DFT results

Q: What does HISS give for O vacancy near the amorphous HfO2/amorphous Al2O3 interface (3.0 Å into the amorphous HfO2 from interface 2, at a site bonded to 2 Hf) (remark: one site in one model; shallow levels aren't counted; a lower structure may be missing)?
A: The preferred charge state for a Fermi level at the valence band top of amorphous HfO2 is 2 e and the stable charge q with the Fermi energy at the amorphous HfO2 conduction-band edge is 0.00 e.